We ran r²SCAN+SOC on the (100) surface plane of hafnium silver germanide (HfAgGe2) (P4/nmm) (film 9.6 angstroms in thickness) and found that its electron work function is 4.53 eV.
When the Sr-Pd-Zn compound SrPdZn (Pnma) is calculated with PET-OMat-S (machine-learned potential), the V/N is 22.9 Å³ per atom.
We ran GAM on a Bi_Cd center in magnesium cadmium zinc oxide (Mg2CdZnO4) (I-42m) (site fraction 1/8) and found that its calculated maximum bandgap in the neighbourhood of the Fermi energy is 1.459 eV and its calculated energy of the lowest unoccupied state relative to the highest occupied state is 0.000 eV.
We ran DFT (PBEsol) on iron cobalt gold nitride (FeCo5Au2N2) (I4/mmm) and found that its ρ_calc is 11.84 g cm⁻³, its avg. NN distance r_NN is 2.047 Å, its cell parameter a is 5.343 Å, its c lattice constant is 7.588 Å, its average distance from Co to its 2 nearest neighbors is 1.889 Å and its average distance from Fe to its 2 nearest neighbors is 1.907 Å.
When the (10-10) surface of CaTaN2 (R-3m) (5.4 Å film) is calculated with hybrid DFT (HSE06) (remark: doubtful: it includes the strain energy of another functional's geometry), the γ_surf is 1.93 J/m².
We ran LDA+U on a Fe_Zn center (site 1 of 2) in α-Zn3V2O8 (site fraction 1/6) and found that its net spin magnetic moment per cell is 4 μ_B and its maximum local spin moment is 3.611 μ_B.
We ran hybrid DFT (HSE06) on a Ba_La center in La-Ag-Ga compound La4AgGa (P4/mcc) (site fraction 1/16) and found that its density of states N(E) averaged over approximately E_F ± 0.4 eV is 1.000 states/eV per atom.
When the (010) surface plane of Ca6SeTe5 (C2/m) (film 6.6 angstroms in thickness) is calculated with DFT (PBEsol), the γ_surf is 0.71 J/m².
When a Zr_Pt center in L12 Pt3Ag (Pm-3m) (site fraction 1/24) is calculated with hybrid DFT (HSE06), the density of states N(E) averaged over approximately E_F ± 0.4 eV is 0.558 states/eV per atom.
We ran hybrid DFT (HSE06) on Ti substituting for In in a sheet of InSbSe3 (1 in 4) (remark: doubtful) and found that its ionization energy is 5.71 eV.
When the (001) surface of ScSnTe (P4/nmm) (8.8 Å film) is calculated with DFT (r2SCAN), the density of states N(E) averaged over approximately E_F ± 0.2 eV is 0.741 states/eV per atom.
When the (11-20) surface plane of cesium rubidium yttrium selenide (CsRbY2Se4) (P-6m2) (film 10.4 angstroms in thickness) is calculated with mBEEF, the conduction band minimum below the vacuum level is 2.03 eV.